DFT results

formula & space group & system & method & remark & E_surf [J m-2] \\
\hline
Cu3Ni6SbSn2 & P-3m1 & (10-10)-oriented surface, film thickness 10.8 Å & r²SCAN & - & 1.45 \\
Y3GaSe2 & Immm & (010) surface, 14.4 Å film & optPBE-vdW & doubtful: it includes the strain energy of another functional's geometry & 0.78 \\
Co5Ge3 & P63/mcm & (10-11)-oriented surface, film thickness 5.6 Å & GGA-PBEsol & - & 1.93 \\
Fe2Co2Ni & I4mm & (110) surface, 6.9 Å film & EAM (force field) & - & 1.84 \\
HfP2Ti3 & I4mm & (100)-oriented surface, film thickness 3.6 Å & GGA-PBEsol & - & 2.22 \\
CoScSi2Ti & C2/m & (010)-oriented surface, film thickness 7.7 Å & HSE03 & doubtful: it includes the strain energy of another functional's geometry & 2.40 \\
Au2MnSn6 & Immm & (001)-oriented surface, film thickness 7.1 Å & HSE06 & doubtful: it includes the strain energy of another functional's geometry & 0.50 \\
Cd4HgSeTe4 & Imm2 & (100)-oriented surface, film thickness 4.5 Å & GGA-PBEsol & - & 0.21 \\
Co5Pt2 & C2/m & (001)-oriented surface, film thickness 11.4 Å & MACE-MPA-0 (machine-learned potential) & - & 2.18 \\
Fe5Ni3PdPt & Amm2 & (010)-oriented surface, film thickness 3.6 Å & HSE06 & doubtful: it includes the strain energy of another functional's geometry & 1.90 \\
Al2BIr6 & Fm-3m & (111)-oriented surface, film thickness 4.5 Å & vdW-DF-cx & doubtful: it includes the strain energy of another functional's geometry & 2.95 \\
epsilon-NNi3 & - & (11-20)-oriented surface, film thickness 9.1 Å & HSE06 & doubtful: it includes the strain energy of another functional's geometry & 1.89 \\
Fe2Al & I4/mmm & (100) surface, 5.7 Å film & r2SCAN+rVV10 & doubtful: it includes the strain energy of another functional's geometry & 2.52 \\
BCdLiO3 & P-1 & (110)-oriented surface, film thickness 13.1 Å & GAM & doubtful: it includes the strain energy of another functional's geometry & 0.98 \\
Cu2O5Y2 & C2/m & (010)-oriented surface, film thickness 7.8 Å & MS-B86bl & doubtful: it includes the strain energy of another functional's geometry & 0.95 \\
MgZr2Mo & P4/mmm & (110) surface, 9.6 Å film & GGA-PBEsol & - & 1.75 \\